First-principles data

When polar orthorhombic (Pca21) HfO2 with Gd on 6.25% of the cation sites and compensating vacancies on 1.56% of the O sites (clamped to the polar phase's (111) plane at +1% biaxial strain, in its own lowest orientation, one quasi-random Hf30Gd2O63 cell) is calculated with PBEsol (remark: not checked against measurements), the total energy difference with respect to the Pca2_1 ferroelectric film is 0.0 meV per formula unit. When the reaction Li(en)* + F* → Li vacancy + LiF(en)(g) (en = ethylenediamine) at a top Li atom (originally bonded to 5 F) on LiF(100) facet (1.18 nm² surface cell) is calculated with rev-vdW-DF2//r2SCAN+rVV10 (remark: not checked against measurements), the E_des of the etch product is 3.11 eV. When a P-3m1 hexagonal La2O3 (0001) film, free-standing, 6 cation layers (indexed on a 3.9 × 3.9 × 6.1 Å cell, 2×2 cell, bare, doped with 1 Si for La and 1 N for O per 53 Å² cell, dopants in the second cation layer) is calculated with one-shot HSE06 on r2SCAN+rVV10 orbitals and geometries (remark: the same calculation in r2SCAN+rVV10 missed its lab check), the ΔE_seg of Si from the film centre (favourable if < 0) is -0.109 eV per Si. When the gas-phase dissociative ionization e⁻ + La(NH2)(NEtMe)2 → La(NH2)(NEtMe) + NEtMe⁺ (rearranged) + 2 e⁻ is calculated with r2SCAN-D4//ωB97X-D3(BJ) (remark: not checked against measurements), the thermodynamic threshold (T = 0 K) is 8.57 eV. We ran CCSD(T)//ωB97X-D3(BJ) on the gas-phase dissociative ionization e⁻ + InCpCl2 → InCl2 + Cp⁺ + 2 e⁻ (remark: not checked against measurements) and found that its thermodynamic threshold (T = 0 K) is 10.67 eV. When a vanadium-on-germanium substitution in α-GeSe is calculated with r2SCAN+rVV10 with HSE06 band edges (remark: a further charge may be stable; a charge may not be stable; this method missed its lab check), the lowest stable charge state is -2 e. When aniline adsorbed on AlN(10-10), with one OH on each top Al and one H on each top N (coverage 1.08 × 10¹⁴ cm⁻², molecular state) is calculated with rev-vdW-DF2//r2SCAN+rVV10 (remark: not checked against measurements; the surface is metastable, as it has a lower form), the binding energy to the surface (negative if bound) is -0.66 eV. We ran PBE0-D3(BJ) on r2SCAN+rVV10 geometries on the reaction Si-C + CH3OH → Si-OCH3 + H-C of one molecule with one Si-C bond in H-containing amorphous SiBCN (8 at.% H, simulated as Si28B24N54C8H10) (for one 1.93 Å Si–C bond selected for low transition-state energy, attacked Si coordinated by 3 N and 1 C, leaving C by 2 B and 2 Si, at 95°, 112° and 129° to the breaking bond) (remark: not checked against measurements; the glass is a bond-switching model; this glass's gap and easiest reactions may be those of defects) and found that its pre-reaction complex (PRC) formation energy from the free gas molecule and the empty glass host is -0.36 eV. When an F atom (bonded to Mo, and to Ga of the surface; one of 3 alike) of intact adsorbed MoF6 on bare β-Ga2O3(010) (coverage 0.73 per nm²) is calculated with r2SCAN on r2SCAN+rVV10 geometries (remark: the surface is metastable, as it has a lower form; partly dissociated, with a bond stretched by over 18%; at best metastable, as a reacted form is lower; a bond of the surface opens), the ground-state Bader charge of F is -0.70 e, the Q_Bader of F (final state, incl. core-hole charge) is -0.01 e, the core-hole-induced increase in the adsorbate's Bader electron count (overestimates CT) is 0.23 and the difference between the highest and lowest initial-state F 1s shifts of like atoms is 0.10 eV. We ran dielectric-dependent range-separated hybrid r2SCAN on Nb-for-N substitution in a suspended h-BN monolayer and found that its favored charge state with the Fermi energy at the gap centre is 0.00 e, its stable charge state, max. is 1 e and its most negative stable charge state is -1 e. When an O atom (neighbours Zn at 1.95 Å (which has 5 O), In at 2.17 Å (5 O), In at 2.20 Å (5 O), In at 2.29 Å (7 O); 2.58 Å from the defect) at interstitial H (charge -1; as H on metal; nearest metals Zn at 1.7 Å, In at 1.9 Å, In at 3.1 Å, Zn at 3.2 Å and In at 3.2 Å) in a-InGaZnO (In:Ga:Zn = 4:1:1) is calculated with HSE06 ΔSCF on r2SCAN geometries (remark: not checked against measurements; a learned potential made the glass; usually not the lowest form at this charge; without the cell's charged background, about 0.2 eV higher per unit of positive charge), the O 1s core-level shift (CLS) from the mean O binding energy in the pristine film is -0.68 eV. When the band of the Ge-H stretch of GeH bonded to three Ge (one mode per cell) at the reacting site after the step SiH4(g) → SiH3* + H* (at the two atoms of one dimer (bare Ge and bare Ge)) on otherwise Cl-covered Ge(001)-2×1 (2.6 nm² cell) is calculated with r2SCAN+rVV10 (remark: the product may have lower forms), the harmonic frequency is 2097 cm^-1, the anharmonic vibrational frequency in the Morse approximation is 2016 cm^-1 and the harmonic wavenumber ν̃ of the deuterated analogue (D instead of H) is 1493 cm^-1.